FeNi6Pt (space group #123) / MACE-MPA-0 (machine-learned potential) / incompressibility 212 GPa